1. (105) Fe₂Zn surface in I4/mmm: r2SCAN+rVV10 workfunction 4.39 eV